Simulation summary

crystal, symmetry, system, method, remark, formation energy E_f [eV]
BaPbF6, R-3m, "neutral F vacancy, 24-atom cell, from the pure elements", PBEsol+D3, doubtful: it includes the strain energy of another functional's geometry, 2.72